Simulation summary

[r2SCAN+rVV10] amorphous Al2O3 with 7.2 F/nm², ligand transfer F* + GeCl4 → Cl* + GeFCl3, which hands Cl to a top Al atom (originally bonded to 2 O and 2 F), cell area 1.11 nm² (remark: one patch of a glass that a learned potential made; the surface is metastable, as it has a lower form): q_Bader(Al, reacting atom) at the TS = 2.59 e, q_Bader(F, reacting atom) at the TS = -0.79 e, q_Bader(Ge, reacting atom) at the TS = 2.09 e, q_Bader(Cl, reacting atom) at the TS = -0.74 e
[r2SCAN+rVV10] clean AlN(10-10), etch step CF3I(g) → CF2 (on 1 Al) + F (on 1 Al) + I (on 1 Al), where the CF2 is held only through its F, with no bond from its C to the surface (CF3I breaking its C-I bond), in-plane cell area of 0.93 nm² (remark: charges from the smooth valence density): QTAIM charge of the reacting Al atom in the transition state = 2.32 e, QTAIM charge of the reacting N atom in the transition state = -2.10 e, QTAIM charge of the reacting C atom in the transition state = 1.68 e, QTAIM charge of the reacting I atom in the transition state = -0.02 e